Calculated properties

* bare Ir(111) surface, band of the rock of CH3 bonded to N (the 4th highest in wavenumber of 4 such; 5 modes per cell) at the reacting site after the step Hf(NMe2)4 → Hf(NMe2)3* + NMe2*, 1.0 nm² cell: GGA-PBEsol (remark: such values missed their lab check in r2SCAN+rVV10; the product may have lower forms) intensity-weighted harmonic frequency ΣI_iω_i/ΣI_i 1036 1/cm
* monoclinic HfO₂ (P2₁/c), complex formed by hafnium-site strontium and hafnium-site tin, charge -1, spin 1/2, about C1 symmetry, nucleus: Hf with 7 O at 2.03 to 2.29 Å, 2.14 Å from the atom with the most spin: r2SCAN on HSE06 geometries (remark: this charge is never the stable one) net unpaired spin inside the atomic Voronoi polyhedron 0.000 electrons
* amorphous In-Zn oxide (In:Zn = 5:1), O atom (neighbours Zn at 1.86 Å (which has 4 O), In at 2.03 Å (5 O), In at 2.12 Å (5 O); 2.11 Å from the defect) at an O vacancy (charge +2; the missing O was bonded to 3 In; nearest metals In at 2.1 Å, In at 2.1 Å, In at 2.7 Å, Zn at 3.0 Å and In at 3.8 Å), 1 eV broadening, energy scale calibrated to ZnO's measured peak: r2SCAN with half a core hole (remark: such values missed their lab check; a learned potential made the glass) rising-edge energy at 0.25 Mb in the O K-edge absorption spectrum 531.56 eV, normalized first moment of the O K-edge XAS spectrum over 528–548 eV 538.65 eV, E_peak (O K-edge XAS, peak 1 of 2) 534.3 eV, O K-edge absorption peak energy (2nd of 2 peaks) 538.2 eV
* third transition state in the aqueous oxidation of the Si-Si bond of SiHF2-SiH3 (a cluster model of silicon) by H2O2 with F⁻, 3 further explicit waters, etchant at 1 mol/L, its parts already together, multistep oxidation; at this point: Si-O forms, Si-Si breaks, O-O breaks and 3 H transfers: ωB97M-V/SMD//B3LYP-D4 Wiberg bond index of the Si–Si bond to the leaving group 0.69, IAO atomic charge at the Si centre 1.45 e, intrinsic atomic orbital (IAO) charge of the departing silicon 0.26 e
* Al(CH₃)₃* → Al(CH₃)₂* + CH₃* over RhAl(110) terminated by Al and Rh, Cl precoverage 5.9 nm⁻², 1.01 nm² cell: harmonic transition-state theory on optB88-vdW//rev-vdW-DF2 (remark: the same calculation in rev-vdW-DF2 missed its lab check on clean surfaces' barriers; the layer rearranges into a higher form than its reference, and a lower one may exist) log₁₀ of the forward rate constant kf (s⁻¹) at 200 °C 12.2, log₁₀ of the forward rate constant kf (s⁻¹) at 300 °C 12.4, log₁₀ of the forward rate constant kf (s⁻¹) at 400 °C 12.6, log10 of the reverse reaction rate per site in s⁻¹ at unit coverages and 300 °C 8.2, base-10 logarithm of the reaction probability per incident gas molecule at 300 °C, if not blocked by the layer -0.8
* glassy Ga₂O₃, O atom (bonded to 3 Ga; to 2 Ga without the defect; 3.76 Å from the defect) at an O vacancy (charge +2; the missing O was bonded to 3 Ga; nearest metals Ga at 1.9 Å, Ga at 2.4 Å, Ga at 2.7 Å, Ga at 3.0 Å and Ga at 3.2 Å): r2SCAN meta-GGA (remark: such values missed their lab check; a learned potential made the glass) ¹⁷O quadrupole coupling C_Q (eQV_zz/h) 6.09 MHz, EFG tensor asymmetry 0.64
* BN (F4̄3m), complex formed by nitrogen-site sulfur and boron-site beryllium, charge 0, atom: B with 3 N at 1.54 Å and 1 S at 1.77 Å, 1.8 Å from the defect: r2SCAN meta-GGA QTAIM atomic charge of B in the ground state 2.12 e, B Bader charge variation ΔQ with respect to the perfect lattice -0.07 e
* F-for-O substitution in amorphous In-Ga oxide with 1 In to every 5 Ga, at an O site originally bonded to Ga at 1.84 Å, Ga at 1.90 Å, Ga at 1.98 Å, Fermi level at the conduction band minimum, against ½F2 and ½O2: r2SCAN meta-GGA (remark: a learned potential made the glass; not checked against measurements; one site in one model) energy required to form the defect in charge state +1 -0.57 eV
* dissociation of adsorbed N₂O to adsorbed N₂ and O on Mo(110) with 2.3 preadsorbed acetylacetonate ligands per nm², 1.75 nm² cell, acac: acetylacetonate: rev-vdW-DF2 (remark: the layer has a lower arrangement that the search missed; the layer rearranges into a higher form than its reference, and a lower one may exist) N-O separation at the saddle point for the dissociating bond 1.66 angstrom, abs(ν_imag) at the TS, rigid slab 340 1/cm, q_Bader(ads) at the TS -1.70 e, ΔE_ZPE‡ for the forward reaction -0.03 eV
* α-cristobalite SiO2(101) with 4.9 single silanols per nm², band of the bend of OH bonded to Si (one mode per cell) at the reacting site before the step Mg-O-H* + Hf(NMe2)4 → Mg-O-Hf(NMe2)3* + HNMe2 (earlier: MgCp2 binds at O-H and loses Cp as CpH, then H2O replaces the grafted group's Cp with OH, releasing CpH), 1.6 nm² cell: r2SCAN+rVV10 (remark: other bonds also changed, which the equation doesn't show) share of the assigned vibration in the band 69 %
* gas-phase insertion reaction of SiHCl with SiCl(CH₃)₃ giving CH₃SiHClSiCl(CH₃)CH₃: ωB97M-V//ωB97X-D3(BJ) (remark: this method missed its lab check on activation energies) ΔH‡ (298 K, singlet path, vs. separated reactants) 68.0 kJ/mol
* gaseous ScH(tBu)2, name: bis(tert-butyl)hydridoscandium: ωB97X-D3(BJ) ZPE 6.650 eV
* RhSi (Pnma), self-supporting film (orientation (010), thickness 0.46 nm), 3 atomic layers: r2SCAN meta-GGA (remark: not checked against measurements; magnetic here, unlike the bulk, perhaps spuriously) energy ΔE above the bulk crystalline phase (T = 0 K) 0.725 eV/atom, excess energy per unit nominal surface area at 0 K 1.97 J/m2
* gaseous MgPhCl, name: chloro(phenyl)magnesium: ωB97M-V//ωB97X-D3(BJ) C 2p AO contribution to the ionized MO (vertical ionization) 99 %, root-mean-square orbital radius r_rms of the electron removed by vertical ionization 1.8 angstrom
* amorphous 1:1:4 indium-gallium-zinc oxide, O atom (bonded to 2 In and 2 Zn at 1.92 to 2.27 Å), defect-free, quenched sample 5: LAK on r2SCAN geometries (remark: such values missed their lab check; a learned potential made the glass; the sign means little, as η is near 1) ¹⁷O quadrupole coupling C_Q (eQV_zz/h) 2.62 MHz
* product complex for the gas-phase abstraction reaction Zn(CH₃)₂ + O → Zn(CH₂)(CH₃) + OH, triplet: ωB97X-D3(BJ) (remark: a structure keeps a stray imaginary mode) C-H bond length (bond that breaks during the reaction) 4.15 angstrom, C-H MBO (bond broken on reaction) 0.00, d(O–H) for the bond formed by the reaction 0.96 angstrom, oxygen-hydrogen bond order from Mayer analysis for the bond that the reaction forms 0.96